Computed values

When a complex of interstitial hydrogen and a boron-on-nitrogen antisite defect (H_i–B_N) in hexagonal boron nitride (at the measured lattice, charge 0, spin 1/2, about Cs symmetry, nucleus: B with 1 H at 1.38 Å, 2 N at 1.43 Å and 1 B at 1.69 Å, 1.69 Å from the atom with the most spin) is calculated with r2SCAN on HSE06 geometries, the CQ(¹¹B) is 2.94 MHz and the spin density integrated over the atom's Voronoi cell is 0.225 electrons.